When titanium(IV) oxide (space group P3121) (-0.5% strain applied along the [0001] axis) is calculated with GFN1-xTB (tight binding) (remark: doubtful), the hole effective mass (harmonic mean over directions) is 2.610 m_e. Measurements on unstrained TiO2 (anatase, I41/amd) find a hole mass of 0.8 m_e.
When WV3SeTe7 (space group Pm) (+1% biaxial strain in the (001) plane) is calculated with r2SCAN+rVV10, the distance from tellurium to the furthest atom in its first coordination sphere is 2.844 Å and the lattice strain Δd/d_0 of the (001) planes is -0.643 %.
We ran vdW-DF-C09 on ordered Zr0.5Ti0.5O2 (space group Cmmm) (biaxially strained by +1% in the (001) plane) (remark: doubtful) and found that its electron effective mass m* is 0.87 m_e.
We ran HSE06@PBE on Na2NbNO6 (space group R32) and found that its calculated energy band gap is 3.69 eV.
We ran PET-OMAD-S (machine-learned potential) on Pt2Mo-type VNi2 (space group Immm) (+2% strain along [100], no Poisson relaxation) and found that its wavenumber of the lowest-lying optical phonon at the Brillouin zone centre (negative if imaginary) is 179.3 cm⁻¹.
When Ge2BiSbTe5 (space group P1) (ordered, space group P1, 33% unlike pairs) is calculated with PBEsol, the E_f is -0.09 eV atom⁻¹.
When carborundum (space group Imm2) is calculated with PBEsol, the density is 3.149 g/cm3, the average nearest-neighbor distance is 1.804 Å, the a is 2.882 Å, the length of lattice vector b is 3.099 Å, the length of lattice vector c is 14.20 Å and the ⟨d⟩ from the C site to its 4 NNs is 1.814 Å. In the lab, SiC (mixed 4H and 6H, P63mc) shows a density of 3.21 g/cm³ (ceramic, sintered with 1.5 wt% C added, about 0.6 wt% O in powder).
When the vanadium tungsten molybdenum silicide VW2MoSi8 (space group Cmmm) is calculated with PBEsol, the density is 7.770 g/cm3, the average nearest-neighbor distance is 2.576 Å, the a is 4.501 Å, the length of lattice vector b is 7.810 Å, the length of lattice vector c is 8.990 Å and the ⟨d⟩ from the V site to its 10 NNs is 2.583 Å.
We ran SCAN on GePb3 (space group P-4m2) (pressurized to 2 GPa) and found that its average DOS within approximately ±0.2 eV of the Fermi level is 0.247 states/eV per atom.
We ran WC on intermetallic Cu2AuAl (space group F-43m) and found that its average DOS within approximately ±0.2 eV of the Fermi level is 0.262 states/eV per atom and its mean Fermi velocity ⟨v_F⟩ is 12.23 10⁵ m/s.
When intermetallic IrNiCu (space group P3m1) is calculated with PBE, the calculated energy band gap is 0.00 eV.
We ran PBE+D3(BJ) on ordered W0.25Mo0.75S2 (space group Imm2) (biaxially strained by -2% in the (010) plane) and found that its hole effective mass (harmonic mean over directions) is 0.793 m_e, its E(ε) − E(0) is 13.42 meV/atom and its average in-plane stress (tensile positive) is -6.207 GPa.
We ran PBEsol on the calcium titanium tin oxide Ca2TiSnO6 (space group Pmm2) (pressurized to 4 GPa) and found that its mean atomic volume is 12.2 Å^3/atom.
When the hafnium zirconium titanium nitride HfZrTiN3 (space group P3m1) is calculated with PET-OMat-S (machine-learned potential), the wavenumber of the lowest-lying optical phonon at the Brillouin zone centre (negative if imaginary) is 118.0 cm⁻¹.
We ran PBEsol on α-trimagnesium diantimonide (biaxially strained by -1% in the (11-20) plane) and found that its wavenumber of the lowest-lying optical phonon at the Brillouin zone centre (negative if imaginary) is 75.79 cm⁻¹.
We ran PBEsol on zirconium(III) nitride (space group P63/mmc) (same cell size and shape as NbN) and found that its average nearest-neighbor distance is 2.193 Å and its ⟨d⟩ from the Zr site to its 6 NNs is 2.193 Å.